DFT results

Formula	Space group	Functional	Result
monoclinic AgAl2Cu	P2/m	PET-OMAD-S (machine-learned potential)	modulus of rigidity (Hill average) 51.46 GPa; polycrystalline Young's modulus (Hill) 133.9 GPa; Poisson's ratio (Voigt–Reuss–Hill average) 0.301; speed of sound (longitudinal, polycrystalline) 5.338 km s⁻¹; polycrystalline shear wave velocity 2.847 km s⁻¹; Debye temperature from elastic wave velocities 386.2 K
trigonal CHfNTi	P3m1	PET-MAD-S 1.6 (machine-learned potential)	modulus of rigidity (Hill average) 140.8 GPa; polycrystalline Young's modulus (Hill) 351.9 GPa; C11 465.7 GPa; C12 130.2 GPa; C13 102.3 GPa; C33 509.9 GPa